DFT results

With GGA-PBEsol, we obtain for TaHf<sub>2</sub>GaO<sub>8</sub> in #121 an e<sub>33</sub>,max of 3.20 C/m2, a g<sub>33</sub>,max of 189.0 mV m/N, a hydrostatic piezoelectric coefficient d<sub>h</sub> of 0.0 pC/N, a maximum thickness-extensional electromechanical coupling k_t² of 11.6 % and a k²_max (thickness-shear mode) of 91.1 %. With r²SCAN, from the optical spectrum, we obtain for Zn<sub>2</sub>MgBi<sub>3</sub>O<sub>8</sub> in #2 an intraband plasma frequency of 1.32 eV.